Computed values

We ran LDA on Au4Ag3 (010) (Immm, No. 71) (10.2 Å thick film) and found that its work function φ is 4.98 eV.

We ran MS1 on KScSe2 (P-3m1, No. 164) and found that its volume per atom is 27.0 Å^3/atom.

We ran HSE06 on VRu3Si2 (110) (P4/mmm, No. 123) (8.2 Å thick film) and found that its net magnetic moment μ is 0.12 μB/atom.

We ran mBEEF on a neutral Ti_Al center in TiAl2 (I4/mmm, No. 139) (27-site supercell, μ_Ti at the Ti-rich limit) (remark: doubtful: it includes the strain energy of another functional's geometry) and found that its formation enthalpy is -0.87 eV.

We ran r2SCAN on a neutral Sr_i center in Sr8Sb5S (I-4, No. 82) (vs. pure elements, 28 atoms/cell) and found that its formation enthalpy is -0.19 eV.

We ran r2SCAN+D3(BJ) on a neutral S_W center in WSnS4 (P-3m1, No. 164) (simulation box of 48 atoms) (remark: doubtful: the moment doesn't fit the electron count, so bands are partly filled on this k-mesh) and found that its total spin magnetic moment of the cell is 1.024 μ_B and its maximum atom-resolved spin moment is 0.148 μ_B.

We ran LDA on a neutral V_Sb center (5-fold site) in Sr2Ir4InSb3 (P-4m2, No. 115) (simulation box of 40 atoms) and found that its electronic DOS in a window of about ±0.4 eV centered on the Fermi energy is 0.560 states/eV per atom.

When an As_Ga center in hexagonal InGaO3 (P63/mmc, No. 194) (1 out of 6) is calculated with HSE06, the calculated widest gap in the density of states around EF is 2.228 eV and the calculated gap between the highest occupied and lowest unoccupied levels is 2.228 eV. Experiment gives undoped InGaO3 (β-Ga2O3 type, C2/m) a band gap of 3.3 eV (approximate).

We ran r2SCAN+SOC on Cu2PSe4 (I-42m, No. 121) (remark: doubtful: it includes the strain energy of another functional's geometry) and found that its formation energy is -0.18 eV atom⁻¹.

We ran PBEsol+SOC on the (100) surface of YFeB (P4/nmm) (7.0 Å film) and found that its net magnetic moment μ is 0.11 μB/atom.

When Ge substituting for Bi (site 2 of 2) in rhombohedral BaBiO3 (R-3) (1 in 6) is calculated with PBEsol, the substitutional energy is -1.45 eV.

When ordered Ga0.5Al1.5NAs (Cmm2, No. 35) is calculated with r2SCAN, the electronic DOS in a window of about ±0.4 eV centered on the Fermi energy is 0.135 states/eV per atom.

We ran PBEsol+DMFT on a neutral Ge-on-V antisite in VCoGe (F-43m) (24-atom cell) and found that its largest persistent d-electron local moment in the paramagnet is 0.176 μ_B and its highest instantaneous on-site magnetic moment of the d electrons is 1.866 μ_B.

When a film, in (111) orientation, of Mg3Ga (about 12 Å thick, with aluminum in place of the outermost gallium) is calculated with SCAN+rVV10 (remark: doubtful), the electronic DOS in a window of about ±0.2 eV centered on the Fermi energy is 0.365 states/eV per atom.

When B4P3N (Imm2) is calculated with RPA@r2SCAN, the formation energy is -0.17 eV atom⁻¹.

When ordered CdS0.2Te0.3Se0.5 (Pm, No. 6) is calculated with LDA (remark: doubtful: it includes the strain energy of another functional's geometry), the formation energy is -0.46 eV atom⁻¹.

We ran r2SCAN+rVV10 on TiMo3Se8 (Pmm2, No. 25) and found that its cell parameter a is 3.336 angstrom, its unit-cell edge length b is 12.92 angstrom and its unit-cell edge length c is 5.817 angstrom.

When a neutral V_Al center in NbCuAl2 (P4/mmm, No. 123) (simulation box of 32 atoms) is calculated with PBEsol, the electronic DOS in a window of about ±0.4 eV centered on the Fermi energy is 0.359 states/eV per atom.

We ran PBEsol on GaNbO4 (Pnc2) and found that its G_VRH is 69.08 GPa, its E_VRH is 184.9 GPa, its νH is 0.338, its polycrystalline P-wave velocity is 6.914 km/s and its shear sound speed (polycrystalline) is 3.420 km/s.

We ran BEEF-vdW on CrMoCN (P3m1) and found that its electronic DOS in a window of about ±0.2 eV centered on the Fermi energy is 0.402 states/eV per atom.

When ordered Ba0.5Sr0.5FeRhP2 (C222, No. 21) is calculated with HSE06, the volume per atom is 18.0 Å^3/atom.

When AlB5N6 (C2, No. 5) is calculated with HSE06, the calculated smallest direct gap is 5.031 eV.

When K2BaCd2Te4 (C2/m, No. 12) is calculated with HSE06 (remark: doubtful), the reciprocal of the direction-averaged inverse hole effective mass is 0.663 m₀.

When Zr4IrRhCo2 (Amm2, No. 38) is calculated with r2SCAN, the electronic DOS in a window of about ±0.4 eV centered on the Fermi energy is 0.553 states/eV per atom, the G_VRH is 56.49 GPa, the E_VRH is 152.4 GPa, the enthalpy of mixing ΔH_mix from the Cmcm end members Zr2IrCo and Zr2RhCo is -0.277 meV atom⁻¹, the νH is 0.349 and the polycrystalline P-wave velocity is 5.112 km/s.

When molybdenum(IV) oxide (Fm-3m, No. 225) is calculated with TASK, the maximum atom-resolved spin moment is 1.958 μ_B.

When Sc2Ir3Ga (10-10) (P-3m1, No. 164) (7.6 Å thick film) is calculated with r2SCAN+SOC (remark: doubtful: it includes the strain energy of another functional's geometry), the surface energy σ is 2.24 J/m2.

When a neutral Ni-on-Ge antisite in PtNiGe (P4/nmm) (24-atom cell) is calculated with PBEsol, the mean outward NN displacement Δr around the defect is -0.002 angstrom and the largest atomic shift in the host crystal is 0.125 angstrom.

When Na3LuCl6 (R-3) is calculated with PET-OMAD-S (machine-learned potential), the G_VRH is 10.42 GPa, the E_VRH is 27.42 GPa, the elastic constant C11 is 35.58 GPa, the elastic constant C12 is 17.53 GPa, the elastic constant C13 is 18.91 GPa and the elastic constant C33 is 42.65 GPa.

When a B_N center (next to 3 Nb and 3 Zr) in ordered Hf0.5Zr0.5NbN2 (P-6m2, No. 187) (1 out of 16) is calculated with r2SCAN+SOC (remark: doubtful: it includes the strain energy of another functional's geometry), the substitutional energy is 2.22 eV.

We ran LDA on a W_Nb center (8-fold site) in sodium triniobate (Ibam, No. 72) (1 out of 6) (remark: doubtful: it includes the strain energy of another functional's geometry) and found that its substitutional energy is 2.68 eV.

When a S_Se center (site 6 of 7) in ordered Hf0.6Zr0.4Se1.4Te0.6 (P3m1, No. 156) (1 out of 21) is calculated with HSE06+D3(BJ), the substitutional energy is -0.50 eV.

When Mg substituting for Zn in Y4CuZn2Ga (R-3m) (1 in 8) is calculated with HSE06, the substitutional energy is 0.61 eV.